optB88-vdW run on Co3VZr2 (R-3m) finished: DOS near EF (about ±0.4 eV) = 1.076 states/eV per atom
DFT-LDA run on BaNbO6Rh (P312), (11-20) facet, 5.3 Å slab finished: calculated E_gap = 0.3 eV
DFT (PBEsol) run on Hg4SSeTe6Zn4 (Cm) finished: ρ = 6.854 g/cm³, average distance from each atom to its closest neighbor = 2.618 Å, unit-cell parameter a = 29.66 Å, unit-cell edge length b = 4.353 Å, lattice parameter c = 7.529 Å, lattice angle β of the conventional cell = 104.7 °
DFT (PBEsol) run on D024 Pd3Ti, point defect Sb_Pd (site 2 of 2), 1 in every 36 substituted finished: substitution energy E_sub = 1.3 eV
DFT-LDA run on Pt, (111) film, about 9 Å thick, with Co for the outermost Pt finished: DOS near EF (about ±0.2 eV) = 1.423 states/eV per atom, spin polarisation of the electronic states near the Fermi level = -71.66 %, largest on-site spin moment = 1.959 Bohr magnetons
r2SCAN meta-GGA run on AlMo2W (Fm-3m), point defect Hg_Al, doped with 12.5% mercury finished: unit-cell parameter a = 6.296 Å, average of the 8 shortest interatomic distances from the doping site = 2.784 Å, per-atom volume change ΔV/V0 = 1.030 %
DFT (PBEsol) run on La2Y3 (R-3m) (remark: without LO-TO splitting) finished: highest optical phonon frequency at Γ = 126 cm⁻¹
r2SCAN meta-GGA run on Au6CuInSn8 (P-3m1), neutral point defect Cu_i, simulation box of 48 atoms finished: DOS near EF (about ±0.4 eV) = 0.344 states/eV per atom
mBEEF run on Fe2Si3 (P-3m1), neutral point defect V_Si (6-fold site), simulation box of 30 atoms (remark: doubtful) finished: net magnetic moment of the simulation cell (spin only) = 6.145 Bohr magnetons
r2SCAN meta-GGA run on CoPt (P21/m) finished: DOS near EF (about ±0.4 eV) = 0.779 states/eV per atom, spin polarisation of the electronic states near the Fermi level = -68.45 %, largest on-site spin moment = 2.133 Bohr magnetons; vs expt.: CoPt (CuAuI type, P4/mmm): ordered moment = 1.6 μB (for Co, ordered)
r2SCAN+D4 run on Ga2S2Te (R-3m), free-standing 2D crystal, layer number N = 1 finished: cleavage energy = 0.3 J m⁻²
HSE06 hybrid DFT run on Al3CuGe2Mg3 (P31m), neutral point defect V_Al, simulation box of 27 atoms finished: DOS near EF (about ±0.4 eV) = 0.224 states/eV per atom
HSE06 hybrid DFT run on zirconium monosulfide (P4/nmm), point defect Li_Zr, doped with 6.25% lithium finished: DOS near EF (about ±0.4 eV) = 0.413 states/eV per atom
BEEF-vdW run on BaCuSn (P63/mmc) finished: DOS near EF (about ±0.4 eV) = 0.709 states/eV per atom
HSE06 hybrid DFT run on Cu4PdY5 (P4/mmm), (110) facet, 7.3 Å slab finished: E_vac − EF = 3.1 eV
rev-vdW-DF2 run on Rh2Co3Ni (P3m1), (11-20) surface, 7.7 Å film finished: DOS near EF (about ±0.2 eV) = 1.510 states/eV per atom, spin polarisation of the electronic states near the Fermi level = -35.44 %, largest on-site spin moment = 1.910 Bohr magnetons
DFT (PBEsol) run on Ge4Pd3Rh (Pm) finished: DOS near EF (about ±0.4 eV) = 0.283 states/eV per atom
DFT (PBEsol) run on nickel polonide (P63/mmc), point defect Au_Ni, 1 in every 16 substituted finished: DOS near EF (about ±0.4 eV) = 0.626 states/eV per atom
DFT-LDA run on Ge2Sb3SiTe9 (Cm) finished: DOS near EF (about ±0.4 eV) = 0.486 states/eV per atom
r2SCAN meta-GGA run on As2Hf6Mn (P-62m), point defect P_As, 1 in every 6 substituted finished: substitution energy E_sub = -0.3 eV
sX-LDA run on Al3As2Sb (Pmn21), (010) surface, 12.4 Å film finished: calculated E_gap = 1.1 eV
HSE06 hybrid DFT run on AlInPd6 (Fm-3m) finished: formation energy = -0.7 eV per atom
DFT (PBEsol) run on plutonium diantimonide (Cmce) finished: unit-cell parameter a = 6.113 Å, unit-cell edge length b = 6.087 Å, lattice parameter c = 16.77 Å, ρ = 10.38 g/cm³, average distance from each atom to its closest neighbor = 3.024 Å, shortest interatomic distance = 2.932 Å
HSEsol run on CCsNSe (Pnma), (100) facet, 8.1 Å slab finished: CBM depth below vacuum = 1.3 eV